Simulation summary

We ran r2SCAN meta-GGA on the point defect Te_I in cubic LiCu3I4 [P-43m] (1 out of 16) and found that its calculated widest gap near the Fermi level is 2.147 eV and its calculated gap between filled and empty levels is 0.000 eV.